Calculations on Sc4NiIn12 [Im-3m] with DFT (r2SCAN) yield a states at the Fermi level per eV per atom of its element (Sc 3d) of 0.64, a states at the Fermi level per eV per atom of its element (Ni 3d) of 0.28, a states at the Fermi level per eV per atom of its element (In 5s) of 0.060 and a states at the Fermi level per eV per atom of its element (In 5p) of 0.14.
Calculations on Ba6PtCuAu2 [R3, No. 146] with DFT (r2SCAN) (remark: metallic, and in good metals electrons carry most of the heat) yield a bulk over shear modulus of 2.32, a longitudinal sound speed of 2.40 km/s, a transverse sound speed of 1.26 km/s, a mean sound speed of 1.40 km/s, a Debye temperature of 120 K and a minimum lattice thermal conductivity of 0.22 W/(m K).
With DFT (r2SCAN), we obtain for Mn2CoPt8 [C2/m] a plasma frequency of 2.98 eV, a rms Fermi velocity of 2.63 ×10⁵ m/s, a resistivity times mean free path of 17.5 ×10⁻¹⁶ Ω m², a lowest plasma frequency of 2.81 eV, a highest plasma frequency of 3.15 eV and a resistivity times mean free path along best axis of 16.0 ×10⁻¹⁶ Ω m².
With DFT (r2SCAN), we obtain for A-site-ordered perovskite SrCu3Ru4O12 a Curie temperature of 317 K, a mean field temperature of 491 K, a Curie Weiss temperature of 173 K and a magnon bandwidth of 409 meV.